Computed values

formula	functional	remark	workfunction of the detached gate metal [eV]
largely disordered La on amorphous HfSiO4 with 2 O/nm² between them	r2SCAN meta-GGA	a learned potential made the glass	2.743
crystalline HfWC2 gate electrode on a-ZrO2, interfacial oxygen 7 nm⁻²	r2SCAN meta-GGA	a learned potential made the glass	5.082